- W(110) (clean surface), surface W atom (bonded to H and 10 W; level with the adsorbate-free surface's top heavy atom; one of 2 alike) beside intact adsorbed HfCp(NMe2)3, coverage 0.88 × 10¹⁴ cm⁻²: r²SCAN ΔSCF on r²SCAN+rVV10 geometries (remark: its lab check passed, but had no case like this) BE(W 4f7/2) relative to the Fermi edge with single-line experimental calibration 31.09 eV, W 4f7/2 binding energy shift relative to the substrate peak -0.30 eV, W 4f7/2 initial-state shift vs. the substrate line -0.12 eV, W 4f7/2 core-level shift from the substrate line (final-state part only) -0.18 eV
- sandwich of non-crystalline Al2O3 between tungsten (110) slabs enriched in oxygen by 6.2 atoms per nm², W atom (bonded to 2 O at 2.03 to 2.17 Å and 8 W at 2.62 to 3.20 Å; 4.6 Å from the defect's centre; in the electrode's outer plane) at Cl on O's site (1.8 Å into the amorphous Al2O3 from the electrode's outer plane) in a stack: LAK ΔSCF on r²SCAN geometries (remark: atoms' shifts narrowly missed their lab check; one small model of the interface; the stack has a lower, rebuilt form; includes a wider rearrangement of the stack; atoms move off their sites) W 4f7/2 XPS peak position in binding energy (E_F = 0, calibrated to one measured peak) 31.20 eV, W 4f XPS peak shift on the binding-energy scale, measured from the mean position inside the defect-free electrode 0.00 eV